{"formula": "tetragonal InAsS₄", "sg": "I-4", "case": "Sn atom occupying an In lattice site", "xc": "the study of a defect (r2SCAN+rVV10, against HSE06's band edges)", "E_form (mid-gap Fermi level, growth conditions favoring the defect) [eV]": 0.56}
{"formula": "tetragonal HgBeTe₂", "sg": "I-42d", "case": "Ag atom occupying a Hg lattice site", "xc": "the study of a defect (r2SCAN+rVV10, against HSE06's band edges)", "E_form (mid-gap Fermi level, growth conditions favoring the defect) [eV]": -0.22}
{"formula": "orthorhombic LaScSe₃", "sg": "Pnma", "case": "Hf atom occupying a La lattice site", "xc": "the study of a defect (r2SCAN, against HSE06's band edges)", "E_form (mid-gap Fermi level, growth conditions favoring the defect) [eV]": 1.19}
{"formula": "W2NCl9", "sg": "P21/c", "case": "interstitial Fe", "xc": "the study of a defect (r2SCAN+rVV10, against HSE06's band edges)", "E_form (mid-gap Fermi level, growth conditions favoring the defect) [eV]": -0.12, "ΔE_f of the interstitial (E_F at mid-gap, μ of the pure element) [eV]": -1.90}
{"formula": "trigonal GaGeO₃", "sg": "P-31m", "case": "Ga-on-Ge antisite", "xc": "the study of a defect (r2SCAN, against HSE06's band edges, with one trapped carrier's self-interaction removed)", "E_form (mid-gap Fermi level, growth conditions favoring the defect) [eV]": 1.29}
{"formula": "rhombohedral As₂Te₂S", "sg": "R-3m", "case": "As interstitial", "xc": "the study of a defect (r2SCAN+rVV10, against HSE06's band edges)", "E_form (mid-gap Fermi level, growth conditions favoring the defect) [eV]": 1.24, "ΔE_f of the interstitial (E_F at mid-gap, μ of the pure element) [eV]": 1.23}
{"formula": "orthorhombic InSiAs", "sg": "Imm2", "case": "F interstitial", "xc": "the study of a defect (r2SCAN+rVV10, against HSE06's band edges)", "E_form (mid-gap Fermi level, growth conditions favoring the defect) [eV]": 1.28, "ΔE_f of the interstitial (E_F at mid-gap, μ of the pure element) [eV]": -2.97}
{"formula": "Sb3AsS6", "sg": "Pmc21", "case": "Pd on Sb's site", "xc": "the study of a defect (r2SCAN+rVV10, against HSE06's band edges)", "E_form (mid-gap Fermi level, growth conditions favoring the defect) [eV]": 1.02}
{"formula": "alpha-cristobalite silicon dioxide", "sg": "P4₁2₁2", "case": "H interstitial", "xc": "the study of a defect (r2SCAN, against HSE06's band edges)", "E_form (mid-gap Fermi level, growth conditions favoring the defect) [eV]": 2.15}
{"formula": "Zn5Te4Se", "sg": "P3m1", "case": "Sn on Te's site", "xc": "the study of a defect (r2SCAN+rVV10, against HSE06's band edges)", "E_form (mid-gap Fermi level, growth conditions favoring the defect) [eV]": 1.91}
{"formula": "orthorhombic InAsS₃", "sg": "Cmc2₁", "case": "F interstitial", "xc": "the study of a defect (r2SCAN+rVV10, against HSE06's band edges)", "E_form (mid-gap Fermi level, growth conditions favoring the defect) [eV]": 1.14, "ΔE_f of the interstitial (E_F at mid-gap, μ of the pure element) [eV]": -2.02}
{"formula": "Sb16Se21S3", "sg": "P-1", "case": "Sn on Sb's site", "xc": "the study of a defect (r2SCAN+rVV10, against HSE06's band edges)", "E_form (mid-gap Fermi level, growth conditions favoring the defect) [eV]": 0.30}
{"formula": "monoclinic Cd₂Zn₂TeSe₃", "sg": "C2", "case": "K atom occupying a Zn lattice site", "xc": "the study of a defect (r2SCAN+rVV10, against HSE06's band edges, with one trapped carrier's self-interaction removed)", "E_form (mid-gap Fermi level, growth conditions favoring the defect) [eV]": 1.75, "formation energy of the defect on its preferred site (Fermi level at midgap, most favourable chemical potentials) [eV]": 1.75}
{"formula": "trigonal ZrSn₂O₆", "sg": "P-31m", "case": "Al interstitial", "xc": "the study of a defect (r2SCAN, against HSE06's band edges, with one trapped carrier's self-interaction removed)", "E_form (mid-gap Fermi level, growth conditions favoring the defect) [eV]": -1.31, "ΔE_f of the interstitial (E_F at mid-gap, μ of the pure element) [eV]": -5.37}
{"formula": "zincblende cadmium(II) selenide", "sg": "F-43m", "case": "Pd interstitial", "xc": "the study of a defect (r2SCAN, against HSE06's band edges)", "E_form (mid-gap Fermi level, growth conditions favoring the defect) [eV]": 1.34, "ΔE_f of the interstitial (E_F at mid-gap, μ of the pure element) [eV]": 1.19}
{"formula": "Ag2MgGeSe4", "sg": "I-4", "case": "Sn on Ge's site", "xc": "the study of a defect (r2SCAN+rVV10, against HSE06's band edges)", "E_form (mid-gap Fermi level, growth conditions favoring the defect) [eV]": 0.15}
{"formula": "β-gallium monosulfide", "sg": "P6₃/mmc", "case": "H interstitial", "xc": "the study of a defect (r2SCAN+rVV10, against HSE06's band edges)", "E_form (mid-gap Fermi level, growth conditions favoring the defect) [eV]": 1.98}
{"formula": "monoclinic HgCdO₂", "sg": "C2/m", "case": "vanadium atom occupying a Cd lattice site", "xc": "the study of a defect (r2SCAN, against HSE06's band edges)", "E_form (mid-gap Fermi level, growth conditions favoring the defect) [eV]": 1.24}
{"formula": "rhombohedral La₃ScO₆", "sg": "R-3", "case": "Co interstitial", "xc": "the study of a defect (r2SCAN, against HSE06's band edges)", "E_form (mid-gap Fermi level, growth conditions favoring the defect) [eV]": 2.13, "ΔE_f of the interstitial (E_F at mid-gap, μ of the pure element) [eV]": 2.13}
{"formula": "rutile titania", "sg": "P4₂/mnm", "case": "Mg interstitial", "xc": "the study of a defect (r2SCAN, against HSE06's band edges, with one trapped carrier's self-interaction removed)", "E_form (mid-gap Fermi level, growth conditions favoring the defect) [eV]": -0.93, "ΔE_f of the interstitial (E_F at mid-gap, μ of the pure element) [eV]": -3.54}
{"formula": "monoclinic Ir₃Si₅", "sg": "P2₁/c", "case": "Ni interstitial", "xc": "the study of a defect (r2SCAN, against HSE06's band edges)", "E_form (mid-gap Fermi level, growth conditions favoring the defect) [eV]": 0.42, "ΔE_f of the interstitial (E_F at mid-gap, μ of the pure element) [eV]": -0.26}
{"formula": "Sc3IrO6", "sg": "R-3", "case": "interstitial F", "xc": "the study of a defect (r2SCAN, against HSE06's band edges, with one trapped carrier's self-interaction removed)", "E_form (mid-gap Fermi level, growth conditions favoring the defect) [eV]": 0.55, "ΔE_f of the interstitial (E_F at mid-gap, μ of the pure element) [eV]": -2.75, "formation energy of the defect on its preferred site (Fermi level at midgap, most favourable chemical potentials) [eV]": 0.55}
{"formula": "hexagonal NaNbS₂", "sg": "P6₃/mmc", "case": "P atom occupying a S lattice site", "xc": "the study of a defect (r2SCAN+rVV10, against HSE06's band edges)", "E_form (mid-gap Fermi level, growth conditions favoring the defect) [eV]": 0.25}
{"formula": "MgO", "sg": "Fm-3m", "case": "interstitial N", "xc": "the study of a defect (r2SCAN, against HSE06's band edges)", "E_form (mid-gap Fermi level, growth conditions favoring the defect) [eV]": 7.40, "ΔE_f of the interstitial (E_F at mid-gap, μ of the pure element) [eV]": 6.37}